DFT results

[DFT-r2SCAN] BiO8SbSc2 [Immm] (remark: without LO-TO splitting): maximum zone-center phonon frequency (no LO-TO splitting) = 735 1/cm
[DFT-PBEsol] Rb2SeBr4 [I4/mmm] (remark: without LO-TO splitting): maximum zone-center phonon frequency (no LO-TO splitting) = 180 1/cm